r2SCAN meta-GGA gives Sr2BiInO6 (space group Pn-3) a nearest neighbours (Bi–O) of 2.09 Å, a nearest neighbours (In–O) of 2.14 Å and a nearest neighbours (Sr–O) of 2.52 Å. r2SCAN meta-GGA predicts that Ra2Ge (space group Pnma) has a states at the Fermi level of 0.007 per eV per atom. r2SCAN meta-GGA gives Mg$_4$Pd$_2$InAl (space group P-6m2) an electrons per atom (filled shells, Al 3p) of 2.9 and a band centre from the Fermi level (filled shells, Al 3p) of -2.51 eV. r2SCAN meta-GGA predicts that Sr$_2$Pd$_6$ZnAs (space group C2/m) has a reflectance (450 nm) of 52 %, a reflectance (550 nm) of 51 %, a reflectance (633 nm) of 50 % and a reflectance (650 nm) of 49 %. r2SCAN+rVV10 predicts that SnSeS (space group C2/m) has a bulk modulus of 32 GPa. r2SCAN meta-GGA predicts that Ta$_4$VMo$_5$ (space group P4/mmm) has a states at the Fermi level of 0.64 per eV per atom. r2SCAN + spin-orbit coupling gives Cs$_3$(B$_{12}$H$_{12}$)Br (space group R-3m) a valence spin splitting of 0.00 meV, a valence spin splitting coefficient α of 0.00 eV Å, a conduction spin splitting of 0.00 meV and a conduction spin splitting coefficient α of 0.00 eV Å. r2SCAN meta-GGA predicts that ScNiZn$_5$ (space group P4/mmm) has a width of hyperbolic range of 0.00 eV and a mean interband ε2 from 800 to 2500 nm of 40. r2SCAN+rVV10 shifted to the HSE06 gap gives Ta$_2$O$_3$(SeO$_4$)$_2$ (space group R-3m) a refractive index at 589 nm (across c) of 1.97 and a refractive index at 589 nm (along c) of 1.94. r2SCAN meta-GGA gives ZrFeBC (space group P4/nmm) a mean Bader basin volume (Zr) of 11.6 Å³, a mean Bader basin volume (Fe) of 11.0 Å³, a mean Bader basin volume (B) of 7.4 Å³ and a mean Bader basin volume (C) of 13.4 Å³. r2SCAN meta-GGA predicts that Ti$_5$GaSb$_2$ (space group I4/mcm) has a unscreened plasma energy of free electrons of 2.51 eV, a least unscreened plasma energy over polarisations of 1.77 eV, a lowest plasmon of 18.43 eV, a sunlight absorbed by an opaque piece of 47 %, a daylight through a 10 nm film of 32 % and a width of hyperbolic range of 0.00 eV. r2SCAN meta-GGA gives ScZr$_2$Ag (space group Pmma) an electrons outside the atoms per formula unit of 0.05. r2SCAN meta-GGA predicts that NaSrFe$_4$As$_4$ (space group Cmmm) has a states at the Fermi level of 0.45 per eV per atom. r2SCAN meta-GGA gives Ca$_4$RhAg$_2$ (space group R-3m) a colour CIELAB (L*) of 85, a colour CIELAB (a*) of -3, a colour CIELAB (b*) of 1 and a colour CIELAB (C*) of 3. r2SCAN meta-GGA predicts that Rb$_2$PuO$_4$ (space group I4/mmm) has an electron density of states mass of 9.8 m_e, an effective density of conduction states at 300 K of 7.7e+20 per cm³, a distance to the next conduction band of its spin of 0.00 eV, a hole mass of 12 m_e, a hole density of states mass of 13 m_e and an effective density of valence states at 300 K of 1.2e+21 per cm³. r2SCAN meta-GGA predicts that Sc2ZrRh3Ge3 (space group Amm2) has a unscreened plasma energy of free electrons of 3.79 eV, a least unscreened plasma energy over polarisations of 1.77 eV, a lowest plasmon of 17.00 eV, a sunlight absorbed by an opaque piece of 46 %, a daylight through a 10 nm film of 26 % and a width of hyperbolic range of 0.43 eV. r2SCAN+rVV10 gives C$_{14}$H$_{16}$BrNO$_4$ (space group P2$_1$) an electrons per atom (filled shells, N 2p) of 3.4, a band centre from the valence band top (filled shells, N 2p) of -6.48 eV, an electrons per atom (filled shells, Br 4p) of 5.0 and a band centre from the valence band top (filled shells, Br 4p) of -2.86 eV. r2SCAN meta-GGA predicts that Ba$_2$Ir$_3$InSn$_4$ (space group P-4m2) has a plasma frequency of 3.67 eV, a rms Fermi velocity of 4.31 ×10⁵ m/s, a resistivity times mean free path of 16.9 ×10⁻¹⁶ Ω m², a lowest plasma frequency of 2.15 eV, a highest plasma frequency of 4.23 eV and a resistivity times mean free path along best axis of 13.1 ×10⁻¹⁶ Ω m². r2SCAN meta-GGA gives LaScSi$_4$ (space group Pbam) a reflectance (450 nm) of 54 %, a reflectance (550 nm) of 61 %, a reflectance (633 nm) of 62 % and a reflectance (650 nm) of 62 %. r2SCAN+rVV10 predicts that CsCeMnTe$_3$ (space group Cmcm) has an electron mass (along c) of 9.2 m_e. r2SCAN meta-GGA gives SrCaMg$_2$ (space group P4/mmm) a volume of 34.1 Å³/atom. r2SCAN meta-GGA gives Mg$_2$Rh$_5$AlSi$_2$ (space group P4/mbm) an absorption of a small sphere in water (400 to 700 nm) of 20 μm²/μm³ and an absorption of a small sphere in water (700 to 1350 nm) of 5.4 μm²/μm³. r2SCAN+U gives SrHfVO5 (space group C2/c) an electrons per atom (filled shells, Hf 5d) of 1.7, a band centre from the valence band top (filled shells, Hf 5d) of -5.18 eV, an electrons per atom (filled shells, V 3d) of 3.0, a band centre from the valence band top (filled shells, V 3d) of -4.32 eV, an electrons per atom (filled shells, O 2p) of 5.0 and a band centre from the valence band top (filled shells, O 2p) of -4.34 eV. HSE06 hybrid DFT gives Ti$_2$Pd$_2$AlSb (space group I-42d) a theoretical least direct gap of 0.86 eV, a theoretical band gap with spin-orbit coupling of 0.85 eV and a theoretical least direct gap with spin-orbit coupling of 0.85 eV.